{"compound": "In8Sn3", "space_group": "C2/m", "method": "r²SCAN", "volume [Å³/atom]": 26.6}
{"compound": "Zr2TaC2N", "space_group": "P3m1", "method": "GGA-PBEsol", "volume [Å³/atom]": 11.9}
{"compound": "Sc3CuZn3Si2", "space_group": "P-62m", "method": "SevenNet-l3i5 (machine-learned potential)", "volume [Å³/atom]": 16.4}
{"compound": "AgAlSTe", "space_group": "Cc", "method": "PET-OMat-S (machine-learned potential)", "volume [Å³/atom]": 26.1}
{"compound": "ordered HfAs0.5P0.5", "space_group": "P63/mmc", "method": "PET-MAD-S 1.6 (machine-learned potential)", "volume [Å³/atom]": 18.7}
{"compound": "ordered K0.5Na0.5NbO3", "space_group": "P4/mmm", "method": "HSE", "volume [Å³/atom]": 12.4}
{"compound": "Y2FeRu3As2P2", "space_group": "C2", "method": "HISS+SOC", "volume [Å³/atom]": 15.6}
{"compound": "CuCd2AlSe4", "space_group": "I-4", "method": "B3PW91", "volume [Å³/atom]": 25.4}
{"compound": "Ti8V4Pd3Au", "space_group": "Cm", "method": "PET-OMAD-S (machine-learned potential)", "volume [Å³/atom]": 14.9}
{"compound": "C14 Laves phase CaCd2", "method": "SevenNet-l3i5 (machine-learned potential)", "volume [Å³/atom]": 25.8}
{"compound": "Ba2Sr2P2O", "space_group": "I4/mmm", "method": "r²SCAN", "volume [Å³/atom]": 28.6}
{"compound": "InBPSb", "space_group": "P3m1", "method": "GGA-PBEsol", "volume [Å³/atom]": 21.5}
{"compound": "ordered PtS1.5Se0.5", "space_group": "P2/m", "method": "r2SCAN+D3(BJ)", "volume [Å³/atom]": 19.4}
{"compound": "Ba2TiSnS6", "space_group": "P4mm", "method": "GGA-PBEsol", "volume [Å³/atom]": 24.3}
{"compound": "Cs2LiSb", "space_group": "Cmcm", "method": "revTPSS", "volume [Å³/atom]": 44.0}
{"compound": "LaPtBN", "space_group": "P4/nmm", "method": "GGA-PBEsol", "volume [Å³/atom]": 14.1}